{"formula": "bare (110)-oriented niobium surface", "case": "ordered monolayer of the thiol C12H26S (R-SH → RS* + ½ H2, R = dodecyl)", "xc": "BEEF-vdW on rev-vdW-DF2 geometries", "remark": "this kind of calculation missed its lab check", "surface density that minimises the energy per adsorbed molecule (3.72, 4.34 and 5.21 compared) [molecules/nm²]": 3.72}
{"formula": "amorphous In-Ga-Zn oxide (In:Ga:Zn = 1:2:1)", "case": "O vacancy holding one H (charge 0; as H on metal; the missing O was bonded to 1 In and 2 Ga; nearest metals Ga at 1.8 Å, Ga at 2.3 Å, Ga at 3.1 Å, In at 3.4 Å and Ga at 3.5 Å)", "xc": "DFT-HSE06", "remark": "not checked against measurements; a learned potential made the glass", "energy relative to the average of the two neighboring charge states (positive if this form is never stable) [eV]": 0.77}
{"formula": "Sn at the fcc Ir Σ5 (210)[001] symmetric tilt GB", "case": "solute swapped for an Ir atom 1.2 Å from the plane of the boundary, one per 0.83 nm² of boundary area", "xc": "DFT-r2SCAN", "remark": "this method missed its lab check", "segregation energy relative to a substitutional site in bulk Ir (negative = favorable segregation) [eV]": -0.82}
{"formula": "Zn2SnO4 (P4122) doped with 3.1×10^21 cm^-3 Si on Zn sites (12.5% substitution)", "case": "charge-neutral periodic doping, site bonded to 4 oxygen atoms, cell fixed to the undoped r2SCAN lattice, dopant site symmetry 1, no spin-orbit interaction", "xc": "TASK on r2SCAN geometries", "remark": "not checked against measurements; the host is distorted throughout the cell; one dopant per cell can't show mixed charge states", "no. of free carriers per dopant (host conduction or valence band)": 0.00}